- Zn2SnSe4 (I-42m), wavelength: 10600: crystal optics for second-harmonic generation (r²SCAN's bands, shifted to HSE06's gap) walk-off angle along the optimal phase-matching direction at 10600 nm 1.2 degrees, birefringence (λ = 10600 nm) 0.055, shortest phase-matching SHG output wavelength 1041 nm